Simulation summary

When the (0001) surface of dhcp Al (P63/mmc) (7.1 Å film) is calculated with DFT-r2SCAN, the workfunction is 3.87 eV. As measured, Al (phase not stated) has a work function of 4.28 eV (electrode, literature value used for barrier calculation).
We ran DFT-PBE on a (10$\bar{1}$0) slab of HfZrC$_{2}$ (No. 166) (4.8 Å film) and found that its workfunction is 3.88 eV.
When a (001) slab of Ba$_{2}$BiSb$_{2}$ (No. 71) (15.0 Å film) is calculated with DFT-PBE, the workfunction is 1.47 eV.
We ran DFT-PBE on the (11-20) surface of BiPd (P63/mmc) (13.0 Å film) and found that its workfunction is 4.27 eV.